First-principles data

Formula; Symmetry; Theory; Result
LaIrB; I4₁md; GGA-PBE; heat of formation -0.50 eV atom⁻¹
MgPtSi; F-43m; GGA-PBEsol; heat of formation -0.59 eV atom⁻¹
KSnSb; R3̄m; r²SCAN+rVV10; "m*_DOS,e 1.05 m_e; electron effective mass in the lightest direction 0.23 m_e; largest principal value of the conduction-band effective mass tensor 0.57 m_e; vertical energy gap from the conduction band edge to the next band up 0.65 eV; hole density-of-states effective mass 0.85 m_e; lowest hole effective mass in any crystal direction 0.14 m_e"
MoSiAs2; I-42d; r²SCAN; "calculated density 5.12 g/cm3; decomposition energy (negative if stable) 581 meV/atom; total DOS at the Fermi energy 0.34 per eV per atom"